Computed values

| Crystal | Symmetry | Theory | Result |
|---|---|---|---|
| Am2CuCsSe4 | Cmcm | r2SCAN+rVV10 | magnetic moment per atom 1.5 μB/atom |
| PdRa2O4 | I4/mmm | r2SCAN | volume per atom 17 A^3/atom |